Calculated properties

crystal  space group  system  method  remark  result
reaction N2O* → N2* + O* on Ir(111) precovered with 1.9 hfac per nm²  -  1.61 nm² cell, hfac: hexafluoroacetylacetonate  rev-vdW-DF2  this method missed its lab check on clean surfaces' barriers  E_a from the adsorbed reactant 0.05 eV; transition-state energy relative to the separately adsorbed products 2.19 eV; apparent activation energy relative to the gas-phase reactant -0.39 eV
silicon carbodiimide nitride (Si2CN4)  Aea2  erbium substitutional on silicon  HSE06  a further charge may be stable; not checked against measurements  maximum stable charge state 3 e; minimum stable charge state -1 e
Ru(PF3) adsorbed on Ru/Si-terminated CsCl-type RuSi(110) precovered with 6.2 P per nm²  -  0.97 nm² cell  RPBE//rev-vdW-DF2  the same calculation in rev-vdW-DF2 missed its lab check on clean surfaces  ΔE_f [Ru(s), HF(g), PH3(g), H2(g) reference] -1.39 eV; adsorption energy penalty vs. the clean surface (positive = weaker binding) -0.85 eV
slab model of the monoclinic HfO2 (001) surface (P21/c, free-standing, 6 cation layers)  -  2×1 cell, bare, doped with 1 Zr for Hf per 53 Å² cell, dopants in the middle layers  LDA on r²SCAN+rVV10 geometries  not checked against measurements  solution energy (taking up monoclinic ZrO2 and giving off monoclinic HfO2) -0.008 eV per Zr; magnitude of the change in the vacuum-level step ΔE_vac due to doping 0.01 eV
2H-aluminum nitride  -  vacancy-gallium pair (V_N–Ga_Al), charge +2, spin 1/2, about Cs symmetry, nucleus: Ga with 3 N at 1.89 to 1.90 Å, part of the defect and with the most spin  DD-PBE0 on HSE06 geometries  -  nuclear quadrupole coupling constant (NQCC) of gallium-69 73.7 MHz; ∫(ρ↑ − ρ↓) dV over the atom's Voronoi cell 0.220 electrons
interstitial O near the interface of SiO2 on Si0.75Ge0.25(001) strained to Si  -  2.4 Å into the amorphous SiO2 from interface 1, bonded to 2 Si at charge 0, bonded to 2 Si at charge -2  HISS  one site in one model; the defect moves or rebonds away from this site; its depth differs with its charge; the same calculation in HSE06 missed its lab check  spacing of the (q/q−1) and (q+1/q) charge transition levels, U_eff = ε(q/q−1) − ε(q+1/q), at q = -1 0.85 eV
corundum (aluminum oxide)  -  germanium-chlorine pair (Ge_Al–Cl_O), charge -1, spin 1/2, about C1 symmetry, nucleus: Al with 6 O at 1.87 to 2.06 Å, 2.82 Å from the atom with the most spin  DD-PBE0 on HSE06 geometries  the isotropic part lacks core polarization  ²⁷Al isotropic hyperfine coupling constant 41.3 MHz; ²⁷Al dipolar hyperfine coupling b (A_∥ = a_iso + 2b) 5.70 MHz
Rh growth on Rh(100) by thermal ALD with alternating Rh(cod)(acac) and O2 exposures  -  doses: 10 Pa for 2 s then 100 Pa for 10 s, with 5 s purges, acac: acetylacetonate, cod: 1,5-cyclooctadiene  a mean-field microkinetic model on optB88-vdW//rev-vdW-DF2 (worse than guessing on published processes)  this model missed its lab check; the model has no sink for the precursor's carbon, so any that stays limits growth; saturation is unsure, as dense layers rebuild the surface; no growth of Rh, with solid RhO2 favoured; that may be false, as this functional puts deposition too far uphill  net Rh GPC at 100 °C 0.00 atoms/nm²
silicon carbide (SiC)  P63mc  nitrogen interstitial at the 90-degree Si-core basal-plane Shockley partial, 4H polytype, Burgers vector 1/3⟨1-100⟩, line along ⟨11-20⟩, glide plane (0001), core structure: glide set, with the single-period reconstruction, one defect per 12.3 Å of line  HSE06 on r²SCAN geometries  not checked against measurements  lowest-formation-energy charge state in the dislocation core, E_F at midgap 0.00 e; most stable charge state in the bulk with the Fermi level at mid-gap 0.00 e; (+1/0) transition level above the bulk valence band maximum for the defect at the dislocation core 1.44 eV; (0/-1) transition level above the bulk valence band maximum for the defect at the dislocation core 1.91 eV; ε(+3/+1) − E_VBM in the bulk 0.67 eV; ε(+1/0) − E_VBM in the bulk 0.96 eV
amorphous Si3N4 with 4.3 NH2 and 4.3 NH per nm²  -  C atom (in a molecule with no bond to the surface; bonded to 3 H and N; one of 4 alike) of intact adsorbed SiMe2(NMe2)2, coverage 0.86 per nm²  HSE06 ΔSCF on r²SCAN+rVV10 geometries  not checked against measurements; one small patch, and a learned potential made the glass; the surface is metastable, as it has a lower form  C 1s core-level binding energy minus that of C bonded to 3 H and one N in SiMe2(NMe2)2(g) -0.99 eV
tungsten (W)  Im-3m  randomly distributed Ti_W substitutional defects, 3.0 per 100 lattice sites  PBEsol  -  typical nearest-neighbour Ti–Ti separation 5.35 Å; typical shortest Ti–W distance for each Ti atom 2.72 Å; typical nearest-neighbour W–W separation 2.71 Å
zinc-blende GaAs  F-43m  B on Ga's site next to a vacancy of Ga, charge -2, spin 1/2, about Cs symmetry, nucleus: As with 3 Ga at 2.42 to 2.45 Å, 3.78 Å from the atom with the most spin, mean of 2 alike  HSE06  the isotropic part lacks core polarization; in a test radical the isotropic part was over 25% off the all-electron value  ⁷⁵As A-tensor principal value closest to zero 106 MHz; intermediate-magnitude principal value of the ⁷⁵As hyperfine tensor 108 MHz; ⁷⁵As hyperfine principal component A_zz (largest in magnitude) 142 MHz
monoclinic zirconium dioxide  P21/c  chlorine-carbon pair (Cl_O–C_O), charge 0, spin 1/2, on the O site with 4 Zr at a mean 2.21 Å and the O site with 3 Zr at a mean 2.09 Å, about C1 symmetry, nucleus: Zr with 6 O at 2.07 to 2.36 Å and 1 C at 2.21 Å, 2.21 Å from the atom with the most spin  HSE06  this charge is never the stable one  quadrupolar coupling constant of ⁹¹Zr -28.0 MHz; quadrupolar asymmetry parameter η_Q 0.65; ∫(ρ↑ − ρ↓) dV over the atom's Voronoi cell 0.092 electrons; PAW-sphere s spin population of the atom 0.021 electrons; integrated p spin density inside the atomic PAW sphere 0.009 electrons; atomic d spin population ρ_d (PAW sphere) 0.055 electrons
zinc-blende SiGe  F-43m  oxygen-antimony pair (O_i–Sb_Si), an ordered alloy, charge -1, Cs symmetry, local vibrational mode: the 2nd highest of 8  PBEsol at r²SCAN's lattice  -  ω_harm (64-site cell, 1 k-point) 529 cm-1
o-phase Hf0.5Zr0.5O2(100) on an amorphous SiO2 layer  -  O atom (bonded to 1 H at 0.98 Å, 1 Si at 1.67 Å and 1 Hf at 2.35 Å; bonded to the added H; 0.5 Å into the amorphous SiO2 from the interface) at an O vacancy with added 2 H (charge +4; 0.7 Å into the amorphous SiO2 from the interface) in a stack  r²SCAN ΔSCF on HSE06 geometries  atoms' shifts narrowly missed their lab check; one small model of the interface; the alloy is an ordered stand-in; the passivant doesn't stay bonded at the defect; includes this model's interface dipole  O 1s CLS referenced to the mean line inside the orthorhombic Hf0.5Zr0.5O2 without the defect 3.70 eV
near-interface arsenic dangling bond (backed by two gallium atoms and one aluminum atom) in a stack of Al2O3 on arsenic-terminated GaAs(001)  -  1.0 Å into the GaAs from interface 2, the lower As-terminated (001) face of GaAs against Al2O3, total charge 0, reaction: As-H + H′2 → As-H′ + HH′  r²SCAN+rVV10  one path at one site in one model; not checked against measurements  forward activation energy 1.57 eV; reverse barrier 1.74 eV; reaction energy, ΔE -0.17 eV
amorphous InGaZnO4 with a surface OH density of 6.9 nm⁻²  -  band of the In-O stretch of OH bonded to Ga and In (mixed with the Ga-O stretch of OH bonded to Ga and In; one mode per cell) at the reacting site before the step O-H* + O-AlMe2* → (O)2AlMe* + CH4 (earlier: AlMe3 monomer binds at O-H and loses Me as CH4), 1.2 nm² cell  PBEsol  not checked against measurements; one small patch, and a learned potential made the glass; less sure, as it couples to atoms that were held; rough, from few k-points  total in-plane IR intensity per cell (both components added) 190 km/mol
bare Cu2O(111)  -  surface Cu atom (bonded to H and O; 0.8 Å below the adsorbate-free surface's top heavy atom) beside reacted trisilylamine (split into H8NSi3 (on Cu and O) and H (on Cu)), coverage 0.81 per nm²  PBEsol ΔSCF on r²SCAN+rVV10 geometries  its lab check passed, but had no case like this; another termination may be more stable; the surface is metastable, as it has a lower form; other products may be lower; less sure for a transition metal in a compound  XPS chemical shift of Cu 2p3/2 from the substrate component 0.12 eV
a Si vacancy near the interface of SiO2 on Si(111)  -  4.7 Å into the Si from interface 2, at a site bonded to 4 Si  HSE06  one site in one model; shallow levels aren't counted  charge state of lowest formation energy with E_F at the silicon valence band edge 0.00 e; charge state of lowest formation energy at the Si conduction band minimum -1 e
adsorbate-free α-quartz SiO2(0001) slab capped by siloxane linkages  -  reaction WF6 → WF5* + F* (dissociative adsorption), 1.44 nm² cell  transition-state theory on HSE06-D3(BJ)//r²SCAN+rVV10 with a ωB97M-V cluster correction  r2SCAN+rVV10 missed its lab check on barriers; may be largely strain  log10 of the pseudo-first-order rate constant (s⁻¹) for reaction of a free site with the gas at 1 Torr and 100 °C -31.0; log10 of the pseudo-first-order rate constant (s⁻¹) for reaction of a free site with the gas at 1 Torr and 200 °C -24.3; log10 of the pseudo-first-order rate constant (s⁻¹) for reaction of a free site with the gas at 1 Torr and 300 °C -19.9; log10 of the pseudo-first-order rate constant (s⁻¹) for reaction of a free site with the gas at 1 Torr and 400 °C -16.7; log10 of the rate constant (s⁻¹) for reaction from the adsorbed state at 100 °C -24.0; log10 of the rate constant (s⁻¹) for reaction from the adsorbed state at 200 °C -16.6
one H sitting in an O vacancy of amorphous Sn-Zn oxide having Sn:Zn = 1:1  -  mean over sites  HSE06 (relaxed in HSE06)  a learned potential made the glass; not checked against measurements; only 4 of 12 sites gave a value  lowest barrier for a single H hop between metal atoms, charge state +1 1.16 eV
short-circuited RhAl(001)/wz-Al0.67Sc0.33N(0001)/RhAl(001) heterostructure with each electrode terminated by its Rh plane  -  8 cation planes thick, ordered alloy with zigzag chains of the rarer cation, CsCl-type RhAl strained to fit the film, abrupt single-domain model, polarized from bottom to top, with one N moved from the film's outermost layer into the electrode at the bottom interface, one per 83 Å², neutral cell, planes counted from the interface that the polarization points away from  r²SCAN+rVV10  not checked against measurements; the electrode is strained by up to 5.3%  change in band position relative to the Fermi level in cation plane 7 on introducing the defect -0.06 eV; change in band position relative to the Fermi level in cation plane 8 on introducing the defect -0.04 eV
cubic yttria  Ia-3  zirconium-hafnium pair (Zr_Y–Hf_Y), charge +1, spin 1/2, on the Y site with 6 O at a mean 2.28 Å and the Y site with 6 O at a mean 2.28 Å, about C1 symmetry, nucleus: Y with 6 O at 2.23 to 2.44 Å, 3.82 Å from the atom with the most spin  DD-PBE0 on HSE06 geometries  hardly checked against measurements for such a metal; the isotropic part lacks core polarization  isotropic hyperfine constant a of yttrium-89 -20.2 MHz; A_dip(⁸⁹Y) (A∥ = A_iso + 2A_dip) -2.65 MHz
initially bare Si(111), with adatoms and rest atoms (2×2), after adsorbing 15.6 F per nm²  -  1.53 nm² cell  r²SCAN+rVV10  a rebuilt layer, which a real surface needn't reach  broken back-bond count per simulation cell 24
amorphous phase of In-Ga-Zn-O with 1:2:1 cation stoichiometry  -  Ga atom (bonded to 4 O; 3.62 Å from the defect) at an O vacancy holding two H (charge 0; as two H on metals; the missing O was bonded to 1 In, 1 Ga and 1 Zn; nearest metals Zn at 1.8 Å, Ga at 2.1 Å, In at 2.6 Å, Ga at 3.1 Å and Ga at 3.2 Å)  HSE06 on r²SCAN geometries  such values missed their lab check; a learned potential made the glass  ⁷¹Ga quadrupolar coupling constant C_Q 15.8 MHz
interstitial O near the interface of monoclinic HfO2(001) on amorphous SiO2  -  2.2 Å into the monoclinic HfO2 from interface 1, bonded to 2 Hf + 1 O at charge +2, bonded to 2 Hf + 1 Si at charge -2  HSE06  one site in one model; its depth differs with its charge; this method missed its lab check  17O isotropic hyperfine interaction at the main spin-bearing atom, charge state +2 -42.6 MHz
hydroxylated (010) surface of β-Ga2O3 with terminal and bridging OH densities of 5.8 and 5.8 nm⁻², respectively  -  reaction O-H* + GaMe2(OiPr) → O-GaMe(OiPr)* + CH4 (first ligand exchange), 1.37 nm² cell  HSE06-D3(BJ)//r²SCAN+rVV10  r2SCAN+rVV10 missed its lab check on barriers; a higher saddle may lie on the way; other bonds change too  E_a (relative to the adsorbed state) 1.44 eV; E_TS − E(separated reactants) -0.50 eV; barrier for the back reaction of the adsorbed products 2.04 eV; max(E_j − E_i) over all states i and later states j of the reaction path, including the desorbed state 1.44 eV
fluorinated wurtzite ZnO(10-10), with 11.9 F per nm²  -  ligand transfer F* + Zn(acac)2 → acac* + ZnF(acac), which hands acac to a top Zn atom (originally bonded to 4 F and 1 O), 1.34 nm² cell  RPBE//r²SCAN+rVV10  r2SCAN+rVV10 missed its lab check on barriers; a higher saddle may lie on the way; a lower path may exist; crowded by its periodic images; the saddle may be that of another motion; the surface is metastable, as it has a lower form  activation energy E_a, referenced to the adsorbed state 1.32 eV; E_TS − E_separated reactants 1.55 eV; E_TS − E_intermediate for the reverse step 0.15 eV
γ-InSe (R3m) doped with P on 3.12% of the Se sites (5.3×10²⁰ cm⁻³)  -  bulk layered crystal, periodic array of neutral dopants, site beside 3 In (in its layer's lower half, along z), at the undoped r2SCAN+rVV10 lattice, site symmetry 3m, no spin-orbit coupling  HSE06 on r²SCAN+rVV10 geometries  not checked against measurements; another form is close in energy, and other methods may prefer it  ΔE on doping of the lowest split VBM level -0.518 eV; spectral weight of the lowest sublevel of the split valence band edge 10 %; doping-induced shift of the second-lowest sublevel of the split valence band edge 0.192 eV; spectral weight (SW) of the second lowest of the levels split from the top of the valence band 89 %
the reaction Si2H6* + F* → SiH3SiH2* + HF* on Si-terminated tetragonal MoSi2(112) precovered with 14.5 F per nm²  -  1.24 nm² cell  r²SCAN+rVV10//rev-vdW-DF2  the same calculation in rev-vdW-DF2 missed its lab check on clean surfaces' barriers; the layer has a lower arrangement that the search missed; the barrier may be too high, as the path starts above the reactants' lowest state; the surface itself rearranges; the layer rearranges into a higher form than its reference, and a lower one may exist; may include a further rebuilding of the surface  coverage-induced shift of the transition-state energy from its clean-surface value, both relative to the gas phase 1.33 eV
intermediate in the gas-phase ligand metathesis InH(CH3)2 + BH3 → InH2(CH3) + BH2CH3  -  singlet, with both the old and the new bonds  r²SCAN-D4//ωB97X-D3(BJ)  not checked against measurements  H_rel (298 K, separated reactants as zero) -129.0 kJ/mol
amorphous In-Ga-Zn oxide (In:Ga:Zn = 3:1:1)  -  O atom (bonded to 3 In and 1 Ga; 3.70 Å from the defect) at an O vacancy (charge +2; the missing O was bonded to 2 In and 2 Zn; nearest metals Zn at 2.1 Å, In at 2.2 Å, In at 2.4 Å, Zn at 3.1 Å and In at 3.8 Å)  r²SCAN  not checked against measurements; a learned potential made the glass; without the cell's charged background, about 0.2 eV higher per unit of positive charge; with the core hole its sign may differ  initial-state chemical shift of the O 1s binding energy from its mean in the defect-free film 0.66 eV; O 1s binding energy shift without final-state effects, relative to the same atom in the absence of the defect 0.14 eV